Calculated properties

Compound, System, Theory, Remark, Shortest bond length Ru-Ru [Å], Longest bond length Ru-Ru [Å], Bond length Ru-W (to the adsorbate) [Å]
adsorbate-free Ru(0001), "surface Ru atom (bonded to 9 Ru, and to W of the adsorbate; level with the adsorbate-free surface's top heavy atom) beside reacted WOCl4 (split into Cl3OW (on Ru) and Cl (on Ru)), at a coverage of 0.99/nm²", r²SCAN+rVV10, other products may be lower, 2.55, 2.81, 2.44